First-principles data

| crystal | symmetry | functional | result | measured |
|---|---|---|---|---|
| tetragonal Co-Zn-Ga compound Co3ZnGa2 | P4/mmm | r²SCAN | C11 225 GPa; C12 118 GPa; C13 112 GPa; C33 242 GPa; C44 124 GPa; C66 128 GPa | - |
| tetragonal yttrium indium oxide (Y6In3O2) | I4/mmm | r²SCAN | C11 108 GPa; C12 59.5 GPa; C13 48.1 GPa; C33 104 GPa; C44 28.6 GPa; C66 62.7 GPa | - |
| triclinic HgSc(CO3)2 | P-1 | r²SCAN | C24 -7.9 GPa; C25 0.9 GPa; C26 31.5 GPa; C34 -2.7 GPa; C35 -5.1 GPa; C36 3.5 GPa | - |
| orthorhombic barium platinum antimonide (Ba3Pt4Sb4) | Immm | r2SCAN+rVV10 | C11 151 GPa; C12 49.1 GPa; C13 66.4 GPa; C22 103 GPa; C23 52.1 GPa; C33 137 GPa | - |
| monoclinic Y6As2PS3 | C2/m | r²SCAN | C44 90.3 GPa; C55 50.6 GPa; C66 47.9 GPa; C15 20.0 GPa; C25 -9.8 GPa; C35 -6.9 GPa | - |
| Mg2Pd4Ag3 | C2/m | r²SCAN | C11 179 GPa; C12 109 GPa; C13 81.3 GPa; C22 154 GPa; C23 100 GPa; C33 178 GPa | - |
| orthorhombic ordered ZrGa0.5Al2.5 | Pbam | r²SCAN | C44 76.1 GPa; C55 75.9 GPa; C66 61.6 GPa | - |
| monoclinic yttrium manganese fluoride (Y2MnF8) | C2/m | r2SCAN+U | C11 92.3 GPa; C12 79.2 GPa; C13 59.6 GPa; C22 229 GPa; C23 109 GPa; C33 145 GPa | - |
| Pd5Si3 | C2/c | r²SCAN | C46 6.2 GPa | - |
| monoclinic Nb-Ga-Al compound Nb2Ga3Al4 | C2/m | r²SCAN | C44 94.2 GPa; C55 35.8 GPa; C66 85.3 GPa; C15 -22.9 GPa; C25 -13.2 GPa; C35 3.2 GPa | - |
| tetragonal rhodium zinc germanide (RhZnGe) | P4/nmm | r²SCAN | C11 173 GPa; C12 171 GPa; C13 109 GPa; C33 253 GPa; C44 69.9 GPa; C66 123 GPa | - |
| cinnabar (HgS) | P3221 | r2SCAN+rVV10 | C11 41.5 GPa; C12 10.9 GPa; C13 17.9 GPa; C33 52.2 GPa; C44 19.6 GPa; C14 9.6 GPa | C11 = 35 GPa (α, 300 K), C12 = 7.02 GPa (α (cinnabar), single crystal, constant electric field), C13 = 8.66 GPa (cinnabar, single crystal), C33 = 50.92 GPa (cinnabar, single crystal), C44 = 21.4 GPa (α (cinnabar), single crystal, constant electric field) |